Calculated properties

r2SCAN run on F₂NbO₈VZr₂ in Cm (remark: doubtful) finished: hole mass (harmonic mean over directions) = 6.021 m_e
PBEsol run on CuNa₅O₂Te in P4/mmm, [100]–[001] shear strain: +3.6% finished: calculated band gap = 1.42 eV